{"compound": "Li6Ag2B", "space_group": "Fm-3m", "method": "SCAN", "density of states within about 0.2 eV of the Fermi energy [states/eV per atom]": 0.395}
{"compound": "MgHfPt₂", "space_group": "Fm3̄m", "method": "WC", "density of states within about 0.2 eV of the Fermi energy [states/eV per atom]": 0.472, "Fermi-surface average of vF [10⁵ m/s]": 7.901}
{"compound": "CaPt₂BP", "space_group": "I4mm", "system": "in the CaCo₂BP lattice", "method": "DFT-PBEsol", "density of states within about 0.2 eV of the Fermi energy [states/eV per atom]": 0.303, "direction-averaged Drude plasma frequency [eV]": 5.091, "in-plane Drude plasma frequency [eV]": 4.019, "c-axis unscreened plasma energy [eV]": 6.742, "ρ × λ (directional average) [10⁻¹⁶ Ω m²]": 12.75, "ab-plane ρ × λ [10⁻¹⁶ Ω m²]": 18.23}
{"compound": "Ru₂W₃CN₄", "space_group": "P3m1", "system": "in the Ti₂W₃CN₄ lattice", "method": "DFT-PBEsol", "density of states within about 0.2 eV of the Fermi energy [states/eV per atom]": 0.496}